DFT-r2SCAN run on K2BeSi4 in F-43m finished: total magnetic moment per atom = 0.0 μB per atom
DFT-HSE06 run on rock-salt magnesium selenide in Fm-3m finished: calculated smallest valence-to-conduction band separation at the same k-point = 3.52 eV [measured: MgSe (zinc blende, F-43m): band gap 4.05 eV (300 K)]
r2SCAN+rVV10 run on PbAs2O6 in P-31m finished: mass per unit volume = 6.64 g/cm³, formation energy ΔEcp relative to the most competing phases = -75 meV/atom, crystal binding energy relative to isolated atoms = 4.38 eV/atom [measured: density 6.42 g/cm³ (288 K, specific gravity 15/15 C, crystalline salt)]
DFT-r2SCAN run on Na5Al(PO4)2F2 in P-3 finished: total magnetic moment per atom = 0.0 μB per atom
DFT-HSE06 run on NaLaZr2N4 in R-3m finished: calculated smallest valence-to-conduction band separation at the same k-point = 2.41 eV, mass per unit volume = 5.90 g/cm³, formation energy ΔEcp relative to the most competing phases = 79 meV/atom
r2SCAN+rVV10 run on YTa3S6 in P6322, (0001) surface (remark: may be polar) finished: surface energy = 1.5 J/m^2
DFT-r2SCAN run on TlYS2 in R-3m finished: r2SCAN electronic dielectric constant = 6.59
DFT-r2SCAN run on bismuth pyrotitanate in Fd-3m finished: incompressibility = 190 GPa